Calculated properties

Crystal, Space group, System, Method, Remark, Result
α-quartz SiO2, P3221, "C on Si's site, charge 0, atom: Si with 4 O at 1.62 to 1.64 Å, 2.9 Å from the defect", r2SCAN, -, ground-state Bader charge of Si 3.23 e; Si Bader charge variation ΔQ with respect to the perfect lattice 0.00 e
bare α-Al2O3(0001) slab, -, "ordered monolayer of the phosphonic acid C11H25O3P (R-PO(OH)2 → RPO3H* + H*, R = undecyl, H* on a surface anion), molecules packed at 5.11 per nm², 1 to a cell", rev-vdW-DF2, "protons moved, so the layer isn't quite the equation's product; includes a rearrangement of the surface", tail gauche bond count 0 per cell; ⟨N_bonds⟩ (molecule–surface) 3 per molecule; mean d(O_mol–Al_surf) 1.84 angstrom
D0c AlPt3, -, DFT-r2SCAN optimised crystal structure, LAK + Boltzmann transport with a constant relaxation time, the same calculation in r2SCAN missed its lab check on Hall coefficients for a constant mean free path; the lattice has imaginary phonons at 295 K in one or more functionals; the mean Hall coefficient's sign depends on the scattering that is assumed, ordinary low-field Hall coefficient R_H for B ∥ a at 295 K (negative for electrons) 0.627 ×10⁻¹⁰ m³/C; weak-field ordinary Hall constant at 295 K for a c-axis field (positive if hole-like) 2.38 ×10⁻¹⁰ m³/C; direction-averaged ordinary low-field Hall coefficient R_H at 295 K (negative for electrons) 1.21 ×10⁻¹⁰ m³/C
uncovered monoclinic HfO2 (-111), -, "ligand transfer O* + BBr3 → O-BBr2* + Br*, which hands Br to a top Hf atom (originally bonded to 6 O), cell area 1.31 nm²", rev-vdW-DF2//r2SCAN+rVV10, not checked against measurements, E_ads of the reactant prior to reaction (more negative = stronger binding) -2.78 eV; ΔE from the separated reactants to the product -2.76 eV
aqueous transformation of the reactants H2O and Al(OH)2(OAlF2(H2O))(H2O) into the products AlF2(OH)(H2O) and Al(OH)3(H2O), -, "non-ionized species at 1 mol·L⁻¹ in pure water, solvent not modeled explicitly", LC-ωPBE-D3(BJ)/SMD//B3LYP-D4, checked against only a few measurements, change in Gibbs energy on reaction at 25 °C 38.9 kJ/mol
clean (2 × 1) Si(001) surface, -, "band of the twist of SiH2 bonded to C and Si (mixed with the rock of CH3 bonded to Si; one mode per cell) at the reacting site after the step SiH3CH3(g) → SiH2CH3* + H* (at the two atoms of one dimer (bare Si and bare Si)), simulation cell of 2.4 nm²", rev-vdW-DF2, the product may have lower forms, harm. freq. 586 cm⁻¹
reaction TiCpCl3* + H* → TiCl3* + CpH* on Si-terminated C49-TiSi2(021) (axes a < c < b), -, -, rev-vdW-DF2, "this method missed its lab check; only an estimate, as no saddle converged", activation energy relative to the separately adsorbed reactants 1.34 eV
an isolated pair of neutral Mo and Xe atoms, -, "lowest electronic state found, relative to the separate atoms", scalar-relativistic r2SCAN, not checked against measurements, E_int at R = 1.4 Å 60.37 eV; E_int at R = 1.5 Å 41.16 eV; E_int at R = 1.6 Å 28.21 eV; E_int at R = 1.8 Å 13.46 eV; E_int at R = 2 Å 6.640 eV; E_int at R = 2.2 Å 3.471 eV
an adlayer of CN on Mo(110), -, 1.12 nm² cell, rev-vdW-DF2, -, "φ (coverage 3.6 nm⁻²) 5.04 eV; q_Bader per adsorbate (average, 3.6 nm⁻²) -1.31 e; φ (coverage 4.5 nm⁻²) 5.12 eV; q_Bader per adsorbate (average, 4.5 nm⁻²) -1.26 e; φ (coverage 5.3 nm⁻²) 5.18 eV; q_Bader per adsorbate (average, 5.3 nm⁻²) -1.22 e"
amorphous Ta2O5 surface with an OH density of 4.7 nm⁻², -, "reaction C2H3O2* + H2O → AcOH + OH* at a full inhibitor layer of acetic acid (bound by AcOH + OH* → C2H3O2* + H2O; 3.9 per nm²), supercell area of 1.27 nm²", ωB97M-V//r2SCAN+rVV10, r2SCAN+rVV10 missed its lab check on layers' densities and losses; includes a rearrangement of the surface; one patch of a glass that a learned potential made; the reference surface relaxed to a lower form; the slab has a lower form, activation energy from the adsorbed state 0.29 eV
gaseous TiCp(OMe), -, name: (cyclopentadienyl)(methoxo)titanium, ωB97X-D3(BJ), -, center-to-ligand d_min(Ti–C) 2.332 angstrom; maximum Ti–C distance (central atom to ligand) 2.398 angstrom; internuclear separation R(Ti–O) 1.829 angstrom; cyclopentadienyl–titanium–oxygen angle 178 degrees
"few-layer MoSe2 (N = 6, stacking order AbA BcB AbA BcB AbA BcB)", -, "stacking order: bottom → top, anions: uppercase", rev-vdW-DF2 with spin-orbit coupling, not checked against measurements, layer 6 contribution to the VBM (layers counted from the bottom) 3 %; conduction band edge at a fraction 0.56 of the path from Γ to K with respect to the vacuum level above the slab -4.357 eV; contribution of layer 1 from the bottom to the conduction band minimum 6 %; contribution of layer 2 from the bottom to the conduction band minimum 15 %; contribution of layer 3 from the bottom to the conduction band minimum 30 %; contribution of layer 4 from the bottom to the conduction band minimum 24 %